AlNa3P2 (Ibam) / hybrid DFT (HSE06) / theoretical minimum vertical gap between the valence and conduction bands: 2.34 eV / theoretical band gap including spin-orbit coupling: 2.19 eV
NiSn2F6 (C2/c) / hybrid DFT (HSE06) / theoretical minimum vertical gap between the valence and conduction bands: 4.41 eV / theoretical band gap including spin-orbit coupling: 4.31 eV
C14H15ClN2OPd (P-1) / r2SCAN+rVV10 / theoretical minimum vertical gap between the valence and conduction bands: 2.69 eV
N2OTi2 (P1) / hybrid DFT (HSE06) / theoretical minimum vertical gap between the valence and conduction bands: 2.10 eV / theoretical band gap including spin-orbit coupling: 2.10 eV
Co2Mn3Ti(PO4)6 (P1) / hybrid DFT (HSE06) / theoretical minimum vertical gap between the valence and conduction bands: 2.24 eV
LiFeSe4O10 (Pnc2) / r2SCAN+U / theoretical minimum vertical gap between the valence and conduction bands: 2.09 eV
Cl2Cs3I (P-3m1) / r2SCAN+rVV10 / theoretical minimum vertical gap between the valence and conduction bands: 4.39 eV / theoretical band gap including spin-orbit coupling: 4.09 eV
C3H4N3ORbS3 (P-1) / hybrid DFT (HSE06) / theoretical minimum vertical gap between the valence and conduction bands: 3.12 eV / theoretical band gap including spin-orbit coupling: 3.12 eV
O8PdSn2Sr2 (C2/m) / hybrid DFT (HSE06) / theoretical minimum vertical gap between the valence and conduction bands: 3.86 eV / theoretical band gap including spin-orbit coupling: 3.83 eV / theoretical minimum direct band gap with spin-orbit coupling: 3.86 eV
C14H14CoN2O4 (P-1) / r2SCAN+rVV10 / theoretical minimum vertical gap between the valence and conduction bands: 1.21 eV
Ca2Fe(PO4)2·2H2O (P-1) / hybrid DFT (HSE06) / theoretical minimum vertical gap between the valence and conduction bands: 4.26 eV
KSScSe (R3m) / hybrid DFT (HSE06) / theoretical minimum vertical gap between the valence and conduction bands: 3.28 eV / theoretical band gap including spin-orbit coupling: 2.33 eV / theoretical minimum direct band gap with spin-orbit coupling: 3.16 eV
Br6K2RbV (R3) / r2SCAN+U+rVV10 / theoretical minimum vertical gap between the valence and conduction bands: 1.65 eV
MnSc7Br12 (R-3) / hybrid DFT (HSE06) / theoretical minimum vertical gap between the valence and conduction bands: 0.36 eV
HoK3Pr2Te6 (C2/m) / hybrid DFT (HSE06) (remark: 4f levels left out) / theoretical minimum vertical gap between the valence and conduction bands: 2.47 eV / theoretical band gap including spin-orbit coupling: 1.59 eV / theoretical minimum direct band gap with spin-orbit coupling: 2.35 eV
In3AlAs4 (P-43m) / GW (G₀W₀@r2SCAN) / theoretical minimum vertical gap between the valence and conduction bands: 1.10 eV / quasiparticle weight at the valence band maximum: 0.76 / QP weight at the CBM: 0.78 / theoretical band gap including spin-orbit coupling: 1.00 eV / theoretical minimum direct band gap with spin-orbit coupling: 1.00 eV